bare cubic TaN(100), distorted, surface Ta atom (bonded to 5 N, and to Cl of the adsorbate; 0.6 Å below the adsorbate-free surface's top heavy atom; one of 4 alike) beside intact adsorbed HfCl4, coverage 0.65 per nm²; PBEsol ΔSCF on r2SCAN+rVV10 geometries (remark: its lab check passed, but had no case like this; the thin slab distorts; the surface is metastable, as it has a lower form; the slab is probably too thin, so it may be 0.4 eV off; its calibration, in a metal, may not carry over); BE(Ta 4f7/2) relative to the Fermi edge with single-line experimental calibration: 23.68 eV
gaseous ZrHCl2, name: dichlorohydridozirconium; ωB97M-V//ωB97X-D3(BJ); contribution of zirconium 4d atomic orbitals to the molecular orbital that loses an electron on vertical ionization: 70 %; contribution of zirconium 5s atomic orbitals to the molecular orbital that loses an electron on vertical ionization: 24 %; contribution from outside the free atoms' occupied shells to the orbital emptied by vertical ionisation: 5 %; RMS radius of the vertically ionized orbital: 1.5 angstrom
reaction Si3H8* → SiH3SiH2* + SiH3* on Si-terminated tetragonal MoSi2(112) precovered with 12.1 O per nm², surface cell area 1.24 nm²; optB88-vdW//rev-vdW-DF2 (remark: not checked against measurements; the surface itself rearranges; the layer has a lower arrangement that the search missed; may include a further rebuilding of the surface); reaction energy with each species adsorbed separately: 0.23 eV
F⁻ production by DEA to gas-phase CuF(NH<sub>2</sub>) with Cu(NH<sub>2</sub>) as the neutral fragment; CCSD(T)//ωB97X-D3(BJ) (remark: not checked against measurements); thermodynamic energy threshold E<sub>thr</sub> at 0 K: 0.82 eV
bare tungsten(110), HfI4 adsorbed, 1.13 nm² supercell; r2SCAN+rVV10; shortest distance from the molecule's Hf to the surface's W: 2.75 angstrom; shortest distance from the molecule's I to the surface's W: 2.88 angstrom; relative lengthening of the molecule's most elongated Hf-I bond upon adsorption: 20 %; net QTAIM (Bader) charge of the adsorbed species: -0.61 e
tBuCOOH adsorbed on bare RuO2(110), adsorbed without dissociation, 0.85/nm²; r2SCAN+rVV10 (remark: the slab's magnetism is unchecked; the slab's magnetism is probably much exaggerated; at best metastable, as a reacted form is lower in r2SCAN+rVV10); net Bader charge of the adsorbate: 0.12 e; change in work function on adsorption (ΔΦ): -0.50 eV; adsorbate magnetic moment, Hirshfeld spin analysis, magnitude: 0.00 Bohr magnetons
a-InGaZnO<sub>4</sub> obtained at a quenching rate of 270 K ps⁻¹, Zn atom (bonded to 4 O; 3.70 Å from the defect) at an O vacancy (charge 0; the missing O was bonded to 1 In, 1 Ga and 2 Zn; nearest metals Zn at 1.8 Å, Ga at 1.9 Å, In at 2.0 Å, Zn at 2.5 Å and Zn at 3.7 Å); r²SCAN (remark: not checked against measurements; a learned potential made the glass; with the core hole its sign may differ); Zn 1s XPS binding energy shift (initial-state approximation) referenced to the mean of all Zn sites in the defect-free film: -0.30 eV; initial-state Zn 1s core-level shift (CLS) from the same atom's binding energy in the pristine structure: 0.03 eV
gas-phase reaction Ni(CO)3(PH3) → Ni(CO)2(PH3) + CO; PBE0-D3(BJ); Ni-C bond distance to the departing ligand in the reactant complex: 1.788 angstrom; total Mayer-Wiberg bond order to the leaving ligand: 0.65; reciprocal of the compliance constant of the bond that breaks: 245 N/m; q<sub>Bader</sub>(LG), reactant (LG = leaving group): -0.17 e; unrelaxed electronic dissociation energy: 178 kJ mol⁻¹
hydroxylated monoclinic ZrO2(-111), with 4.5 bridging OH per nm², dichlorobis(cyclopentadienyl)hafnium adsorbed, 1.33 nm² cell; optB88-vdW//r2SCAN+rVV10 (remark: not checked against measurements; includes a rearrangement of the surface); molecular adsorption energy (negative if bound): -1.61 eV
gaseous Ru(O2CH), name: (formato)ruthenium; PBE0-D3(BJ)//ωB97X-D3(BJ) (remark: not checked against measurements; not a one-electron transition, so may not be a spectrum's first strong band); vertical electron affinity (VEA): 0.95 eV; VDE (anion): 1.34 eV
the reaction HCOOH* → HCO* + OH* on Ru(0001) precovered with 9.8 CO per nm², 1.02 nm² cell; harmonic transition-state theory on r2SCAN+rVV10//rev-vdW-DF2 (remark: the same calculation in rev-vdW-DF2 missed its lab check on clean surfaces' barriers; the barrier may be too high, as the path starts above the reactants' lowest state; any barrier to entering the layer is left out); log10 of the reactive sticking probability at 300 °C, assuming no blocking by the layer: -1.8
hydroxylated monoclinic HfO2(-111), with 2.3 terminal OH and 2.3 bridging OH per nm², band of the Hf-Cl stretch of Cl bonded to Hf (mixed with the skeletal bend at Hf bonded to seven O; 2 modes per cell) at the reacting site after the step O-HfCl3* + H2O → O-HfCl2(OH)* + HCl (earlier: HfCl4 binds at O-H and loses Cl as HCl), 1.3 nm² cell; r2SCAN+rVV10 (remark: such values missed their lab check in r2SCAN+rVV10; the product may have lower forms; less sure, as it couples to atoms that were held); intensity-weighted centroid of the harmonic frequencies: 359 cm^-1; harmonic frequency with H replaced by D: 353 cm^-1
ScI<sub>3</sub>* + AlH<sub>2</sub>* → AlH<sub>2</sub>I* + ScI<sub>2</sub>* step on the (111) surface of Al<sub>3</sub>Sc with mixed Al/Sc termination; harmonic transition-state theory on r2SCAN+rVV10//rev-vdW-DF2 (remark: the same calculation in rev-vdW-DF2 missed its lab check on barriers); log10 of the forward rate constant in s⁻¹ at 200 °C, per site at unit coverages: -2.3; log10 of the forward rate constant in s⁻¹ at 300 °C, per site at unit coverages: 0.3; log10 of the forward rate constant in s⁻¹ at 400 °C, per site at unit coverages: 2.1; log10 of the reverse rate coefficient in s⁻¹ per surface site at 300 °C, for unit coverages of the reacting species: 9.4
hydrogenated amorphous silicon nitride (SiN:H) with 20% H (modelled as Si44N62H26), reaction Si-N + CH3OH → Si-OCH3 + H-N of one molecule with one Si-N bond, at one 1.79 Å bond picked for a low transition state and for a low product, with the attacked Si bonded to 1 H and 3 N, and the leaving N to 1 H and 2 Si at angles of 109° and 136° to the bond, in the product; r2SCAN+rVV10 (remark: the glass is a bond-switching model; the molecule falls apart with next to no barrier); net Bader charge of the silicon atom under attack: 3.04 e; q<sub>Bader</sub>(leaving N): -1.59 e; Bader charge on the O atom of the molecule: -1.41 e; partial charge (Bader) on the transferred H: 0.44 e
gas-phase reaction AlCl2(NEt2) → AlHCl2 + EtN=CHMe; PBE0-D3(BJ) (remark: not checked against measurements); enthalpy of reaction at 298 K: 168.6 kJ mol⁻¹; reaction entropy ΔS<sub>r</sub> (298 K, 1 bar): 181 J/(mol K)
gas-phase reaction Co(Me-amd)2 → Co(Me-amd)(CH3) + CH3NCNCH3, Me-amd: N,N'-dimethylacetamidinate; transition-state theory on r2SCAN-D4//PBE0-D3(BJ) with Lindemann falloff (remark: the same calculation in ωB97M-V missed its lab check on main-group rates; the saddle lies below the separated products; a ground state's spin is unsure; a bond opens before this saddle, over an unknown barrier); log10 of an upper bound on the rate constant in s⁻¹ at 300 °C, in 100 Pa of N<sub>2</sub>: -5.7
gas-phase reaction ZrCpBr3 → ZrCpBr2 + Br; PBE0-D3(BJ); Zr-Br bond distance to the departing ligand in the reactant complex: 2.506 angstrom; total Mayer-Wiberg bond order to the leaving ligand: 1.01; reciprocal of the compliance constant of the bond that breaks: 181 N/m; q<sub>Bader</sub>(LG), reactant (LG = leaving group): -0.60 e; unrelaxed electronic dissociation energy: 437 kJ mol⁻¹
amorphous WO<sub>3</sub> slab with a surface OH density of 4.1 per nm², modeling the native oxide on tungsten, reaction MoCl5 → MoCl4* + Cl* at a full inhibitor layer of butanethiol (bound by BuSH + OH* → C4H9S* + H2O; 4.1 per nm²), 1.46 nm² supercell; optB88-vdW//r2SCAN+rVV10 (remark: not checked against measurements; one patch of a glass that a learned potential made); energy change of reaction from isolated reactants to adsorbed products: -1.01 eV
a-C:H with 36 at.% H (modeled as C<sub>96</sub>H<sub>54</sub>), one H2O molecule; r2SCAN on r2SCAN+rVV10 geometries (remark: not checked against measurements; the glass is a bond-switching model; for the intact gas, which may also react with the glass); solution energy at the most stable site (relative to the free gas, negative if bound, median of 5 cells): -0.34 eV
CCCCC surface species on an WSi<sub>2</sub>(112) slab (tetragonal, Si-terminated); rev-vdW-DF2 (remark: the surface itself rearranges); net Bader charge of the adsorbate: -5.44 e; work function shift on adsorption at 1 adsorbate per 1.24 nm²: -0.07 eV; wavenumber of the stiffest harmonic adsorbate mode: 1259 cm^-1
Ir(111) with a quarter monolayer of O adsorbed at fcc hollows in a (2×2) pattern, intact adsorbed C2H4, surface coverage 0.98 nm⁻²; r2SCAN on r2SCAN+rVV10 geometries; electron work function (EWF) with adsorbate: 5.19 eV
amorphous In-Ga-Zn oxide (In:Ga:Zn = 3:1:1), Ga atom (bonded to 4 O at 1.81 to 1.91 Å), defect-free, quenched sample 2; HSE06 on r2SCAN geometries (remark: such values missed their lab check; a learned potential made the glass); ⁷¹Ga quadrupolar coupling constant C_Q: -15.0 MHz
CO adsorbed on O-precovered Mo(110) with 8.0 O atoms per nm², surface cell area 1.12 nm²; rev-vdW-DF2 (remark: this method missed its lab check on clean surfaces); adsorption energy ΔE<sub>ads</sub> (exothermic negative): -1.49 eV; ΔΔE_ads vs. clean surface (positive = weaker binding): 0.48 eV
Si-N bond-breaking reaction in wet etching of silicon nitride by aqueous HF plus H<sub>3</sub>O⁺ (cluster model SiF<sub>3</sub>-NHSiH<sub>3</sub>), explicit solvation by 3 extra waters, 1 molar etchant in preassociated form, associative channel; ωB97M-V/C-PCM//B3LYP-D4 (remark: this method missed its lab check; the vibrations don't confirm a saddle); relative Gibbs energy of TS1 (Si-F bond forming and H transfer, 25 °C, separated reactants taken as zero): 43.3 kJ mol⁻¹
gaseous MgH(NH2), name: amidohydridomagnesium; PBE0-D3(BJ)//ωB97X-D3(BJ) (remark: not checked against measurements; the ion is at best metastable); EA (adiabatic): 0.24 eV; VDE (anion): 0.74 eV
bare Cu(111), Br atom (bonded to 3 Cu of the surface) of reacted BrF3 (split into Br (on Cu) and 3 × F (on Cu)), coverage 1.14 per nm²; r2SCAN on r2SCAN+rVV10 geometries (remark: other products may be lower); ground-state Bader charge of Br: -0.40 e; QTAIM charge of Br in the presence of the core hole, including the hole's charge: 0.05 e; Bader electrons gained by the adsorbate upon core-hole creation (overestimates the charge transfer): 0.58
In-Ga-Zn oxide (amorphous, 5:1:6 metal atomic ratio), In atom (bonded to 5 O; 3.82 Å from the defect) at an O vacancy (charge +2; the missing O was bonded to 2 In and 2 Zn; nearest metals Zn at 1.9 Å, In at 2.2 Å, In at 2.3 Å, Zn at 2.6 Å and Ga at 3.2 Å); r²SCAN (remark: such values missed their lab check, which had only other elements; a learned potential made the glass); ¹¹⁵In nuclear quadrupole coupling constant (C_Q): 287 MHz; asymmetry parameter of the nuclear quadrupole interaction: 0.49
(0001) face of 4H-SiC with a single hydrogen atom on every outermost silicon, reaction Si-H* + Hf(NMe2)4 → Si-Hf(NMe2)3* + HNMe2 (Hf(NMe2)4 = tetrakis(dimethylamido)hafnium), supercell area 0.98 nm², p<sub>gas</sub> = 10 Pa; transition-state theory on rev-vdW-DF2//r2SCAN+rVV10 (remark: this method missed its lab check on sticking probabilities; from a constrained structure, not a true saddle; on the hexagonally stacked one of this polytype's two terraces; with estimated vibrations); Arrhenius activation energy of the reaction from the adsorbed state at 250 °C: 0.96 eV; log10(k/s⁻¹) from the adsorbed state at 250 °C: 0.7; decadic logarithm of the reaction probability per incident molecule at 250 °C: -14.0
Si [Fd-3m], substitutional Pt on the Si site at the 90° Shockley partial dislocation, Burgers vector 1/6⟨112⟩, line along ⟨110⟩, glide plane (111), core structure: glide set, with the double-period reconstruction, one defect per 15.4 Å of line; HSE06 on r2SCAN geometries (remark: the same calculation in r2SCAN missed its lab check); dislocation binding energy for a Fermi level 0.09 eV above the valence band maximum, positive if attractive: 0.94 eV; dislocation binding energy for a Fermi level 0.97 eV above the valence band maximum, positive if attractive: 1.31 eV
SiO2 on Si(001) under 1.5% biaxial tension, interstitial H (charge -1; 5.3 Å into the amorphous SiO2 from the interface; nearest its centre are H at 0.0 Å, Si at 1.5 Å and O at 2.2 Å) in a stack; PBEsol on HSE06 geometries (remark: atoms' shifts narrowly missed their lab check; one small model of the interface); defect-induced initial-state Si 2p core-level shift for one atom 3.5 Å from the defect center: -1.51 eV; defect-induced initial-state O 1s core-level shift for one atom 3.7 Å from the defect center: -0.54 eV; defect-induced initial-state O 1s core-level shift for one atom 3.8 Å from the defect center: -0.89 eV; defect-induced initial-state O 1s core-level shift for one atom 3.9 Å from the defect center: -0.52 eV; initial-state Si 2p core-level shift (CLS) in binding energy due to the defect for a single atom at 3.9 Å from its centre (lower in value of 2 inequivalent sites there): -1.00 eV; initial-state contribution to the defect-induced Si 2p binding-energy shift ΔE<sub>B</sub> of an individual atom 3.9 Å from the defect center (algebraically higher of 2 distinct shifts at that distance): -0.46 eV
β-Si<sub>3</sub>N<sub>4</sub>(0001) surface with 6.0 OH groups and 6.0 NH groups per nm², etch step (*N)2(*NH)Si(OH) + HF(g) → (*N)2(*NH)SiF + H2O(g) (HF replacing OH, with a neighbouring group of the surface as the proton's relay), 1.50 nm² surface cell; r2SCAN+rVV10 (remark: the surface is metastable, as it has a lower form); Δμ per cell along the outward normal (final minus initial surface, any gaseous product removed): 0.04 e Å
the gas-phase reaction W(OiPr)6 → WH(OiPr)5 + Me2CO; ωB97M-V//PBE0-D3(BJ) (remark: not checked against measurements); single-step barrier height in enthalpy at 298 K: 215.3 kJ mol⁻¹; Δ‡G (one step, 298 K, 1 bar): 213 kJ mol⁻¹; Δ‡G (one step, 500 K, 1 bar): 211 kJ mol⁻¹; Δ‡G (one step, 700 K, 1 bar): 208 kJ mol⁻¹